Computed values

[r2SCAN+rVV10] C8HF7N2 (space group P3_2): C 2p orbital occupancy per atom = 2.3, mean energy of the filled carbon 2p states measured from the valence band edge = -6.15 eV, H 1s orbital occupancy per atom = 0.4, mean energy of the filled hydrogen 1s states measured from the valence band edge = -8.44 eV, N 2p orbital occupancy per atom = 3.3, mean energy of the filled nitrogen 2p states measured from the valence band edge = -5.41 eV
[r²SCAN] Mg2ZrIn4 (space group I4/mmm): EFG tensor eigenvalue Vzz for Mg = -1.66 ×10²¹ V/m², quadrupole asymmetry parameter for magnesium = 0.36, magnitude of the Mg quadrupole coupling constant = 8.00 MHz, highest ν_NQR(Mg) = 2.34 MHz, EFG tensor eigenvalue Vzz for In = -16.9 ×10²¹ V/m², quadrupole asymmetry parameter for indium = 0.54
[r2SCAN+rVV10] LiCaYBr6 (space group P-31c): ΔE(VB1–VB2) = 0.05 eV
[r²SCAN] Pd12Cu3Al (space group P4/mmm): mean Pd Bader volume = 15.6 Å3, mean Cu Bader volume = 11.2 Å3, mean Al Bader volume = 6.7 Å3
[r²SCAN] NiPd (space group Cmcm): width of the hyperbolic frequency range = 0.00 eV, average imaginary part of the interband relative permittivity (800–2500 nm) = 51
[r²SCAN] Ce2NbReN6 (space group P21/c): interband imaginary permittivity ε″ at 0.5 eV = 32, interband imaginary permittivity ε″ at 0.75 eV = 23, interband imaginary permittivity ε″ at 1 eV = 18, interband imaginary permittivity ε″ at 1.25 eV = 13, interband imaginary permittivity ε″ at 1.5 eV = 9.6, interband imaginary permittivity ε″ at 2 eV = 14
[r2SCAN shifted to the HSE06 gap] Li4SnGeO6 (space group C2): long-wavelength index of refraction = 1.80, high-frequency dielectric constant = 3.23, n at 589 nm = 1.82, long-wavelength Δn = 0.043, birefringence Δn at 589 nm = 0.046, νd = 53
[r²SCAN] Ag3SeF (space group R3): electron effective mass = 0.49 m₀
[r²SCAN] Ba2SrAg6 (space group P6/mmm): Ba 5d projected DOS at the Fermi level (states/eV per Ba atom) = 0.51, Sr 4d projected DOS at the Fermi level (states/eV per Sr atom) = 0.37, Ag 4d projected DOS at the Fermi level (states/eV per Ag atom) = 0.022
[r²SCAN] Ca2Pd3PtAs4 (space group P-4m2): Ca 3d projected DOS at the Fermi level (states/eV per Ca atom) = 0.27, Pd 4d projected DOS at the Fermi level (states/eV per Pd atom) = 0.28, Pt 5d projected DOS at the Fermi level (states/eV per Pt atom) = 0.49, As 4s projected DOS at the Fermi level (states/eV per As atom) = 0.047, As 4p projected DOS at the Fermi level (states/eV per As atom) = 0.43
[r²SCAN] SrCaPd2P2 (space group P-3m1): avg. Bader charge (Sr) = 1.43 e, avg. Bader charge (Ca) = 1.46 e, avg. Bader charge (Pd) = -0.56 e, avg. Bader charge (P) = -0.88 e
[r²SCAN] Sc3PtAl3Sn2 (space group P-62m): maximum ρλ over the transport axes = 27.4 ×10⁻¹⁶ Ω m²
[r²SCAN] Cs2TlAlH6 (space group Fm-3m): electron effective mass mn* (density of states) = 1.6 m₀, electron effective density of states (Nc) at 300 K = 5.1e+19 per cm³, E_CB2 − E_CB1 = 1.99 eV, mh* = 0.40 m₀, density-of-states mass md* for holes = 1.1 m₀, valence band effective density of states Nv at 300 K = 3e+19 per cm³
[r2SCAN+rVV10] Rb2RaBr4 (space group I-42d): avg. Bader charge (Rb) = 0.84 e, avg. Bader charge (Ra) = 1.60 e, avg. Bader charge (Br) = -0.82 e
[r2SCAN+U] CaMnB2O5 (space group P2_1/c): energy offset ΔE to the next same-spin valence band = 0.00 eV
[r2SCAN+U shifted to the HSE06 gap] Sr3Hf2VO9 (space group C2/m): long-wavelength index of refraction = 2.03, high-frequency dielectric constant = 4.11, n at 589 nm = 2.07, long-wavelength Δn = 0.073, birefringence Δn at 589 nm = 0.088, lowest photon energy with direct absorption coefficient α_dir ≥ 1 μm⁻¹ = 4.27 eV
[r2SCAN+rVV10] K4Au2SbAs (space group Amm2): mean K Bader volume = 23.1 Å3, mean Au Bader volume = 34.7 Å3, mean Sb Bader volume = 46.1 Å3, mean As Bader volume = 39.2 Å3
[r2SCAN+rVV10] C16H24MgN2O8 (space group P-1): magnitude of the Mg quadrupole coupling constant = 4.15 MHz, highest ν_NQR(Mg) = 1.20 MHz
[r²SCAN] USnN (space group P4/nmm): color coordinate L* = 77, a* (CIELAB colour) = 3, CIELAB b* (+ yellow, − blue) = 2, chroma C* = 4
[r²SCAN] BiFeSe (space group P2_1/c): V/N = 22.0 Å^3/atom
[r²SCAN] LaGaSn (space group P3m1): maximum ρλ over the transport axes = 374 ×10⁻¹⁶ Ω m²
[r²SCAN] VCoRuAl (space group F-43m) (remark: metallic, and in good metals electrons carry most of the heat): B/G ratio = 2.13, longitudinal wave speed cL = 6.74 km s⁻¹, transverse sound velocity = 3.62 km s⁻¹, mean sound speed = 4.04 km s⁻¹, T_Debye = 518 K, κph,min = 1.4 W m⁻¹ K⁻¹
[r²SCAN] Y3Pd7Ag2 (space group R-3m): maximum ρλ over the transport axes = 26.0 ×10⁻¹⁶ Ω m²
[r²SCAN] La2Sc3 (space group R-3m): NN Sc–Sc separation = 3.24 Å, La–Sc nearest-neighbor distance = 3.45 Å